CHf2MoN2 [P-3m1, #164]
functional: SevenNet-0 (machine-learned potential)
formation energy: -1.03 eV per atom

Bi2PbTe4 [I-4m2, #119]
functional: PBE
formation energy: -0.17 eV per atom
experiment: Bi2PbTe4 (R-3m): formation enthalpy -150 kJ/mol

EuAg4In8 [Fmmm]
functional: PBE+U
formation energy: -0.14 eV per atom

TaCoNiSi2 [I-4m2]
functional: PBE
remark: doubtful: it includes the strain energy of another functional's geometry
formation energy: -0.47 eV per atom

AgAlCu2 [P3m1, #156]
functional: r2SCAN
remark: doubtful: it includes the strain energy of another functional's geometry
formation energy: -0.06 eV per atom

NbS3SeSn [P3m1, #156]
functional: PET-MAD-S 1.6 (machine-learned potential)
remark: doubtful: it includes the strain energy of another functional's geometry
formation energy: -0.76 eV per atom

C2TaTi [Fd-3m, #227]
functional: PBEsol
formation energy: -0.84 eV per atom

Y6ScInN8 [C2/m]
functional: LDA
formation energy: -1.84 eV per atom

GeSb2Te4 [I-4m2]
functional: SevenNet-l3i5 (machine-learned potential)
formation energy: -0.04 eV per atom
experiment: GeSb2Te4 (layered tetradymite-like, R-3m): formation enthalpy -79.14 kJ/mol (298 K, silver-saturated, extrapolated from 455-505 K, EMF of galvanic cells)

S2Se2Te2Ti3 [C2/m, #12]
functional: rev-vdW-DF2
formation energy: -1.11 eV per atom

LaFe4Sb12 [Im-3]
functional: PBEsol
formation energy: -0.29 eV per atom

GaBi [P63/mmc]
functional: MACE-MPA-0 (machine-learned potential)
remark: doubtful: it relaxed to a cell whose proportions differ from the given one's by over 8%
formation energy: 0.09 eV per atom